Simulation summary

| compound | space group | case | theory | remark | result | experiment |
|---|---|---|---|---|---|---|
| B1 potassium fluoride | - | (001) face, 5.3 Å slab | PBEsol | - | average nearest-neighbour interatomic distance 2.596 Å; film thickness (nucleus to nucleus) 2.643 Å; minimum nearest-neighbour distance 2.596 Å | - |
| ordered Mg0.25Zn0.75S0.25Se0.75 | Pm, No. 6 | gallium dopant on a zinc site (site 5 of 6), site fraction 1/12 | LDA | - | cell parameter a 7.953 Å; b-axis lattice constant 3.966 Å; cell length c 11.19 Å; mean dopant–neighbour distance over the 4 closest atoms 2.524 Å; change in cell volume per atom 1.394 % | - |
| TiFeB2 | Pmn21 | (110) surface, 8.0 Å film | r2SCAN | not the ground state | calculated E_gap 0.00 eV | - |
| ordered W0.5Mo0.5N | P3m1, No. 156 | boron dopant on a nitrogen site (site 3 of 4), doped with 6.25% boron | r2SCAN | - | density of electronic states g(E) within roughly 0.4 eV on either side of the Fermi level 0.334 states/eV per atom | - |
| cubic argentous oxide | - | (111) face, 10.9 Å slab | PBEsol | - | calculated minimum direct band gap 0.385 eV | bulk Ag2O (Pn-3m): band gap 1.2 eV (approximate value) |
| CdBaPF | P4/nmm, No. 129 | (100) face, 10.9 Å slab | HSE06 | - | calculated minimum direct band gap 1.763 eV | - |
| tetragonal Fe2As | P4/nmm | (100) surface, 5.5 Å film | PBE | - | WF 4.52 eV | - |
| AlIn2Sb2As | Imm2, No. 44 | (100) face, 4.4 Å slab | HSE06 | - | calculated E_gap 1.92 eV | - |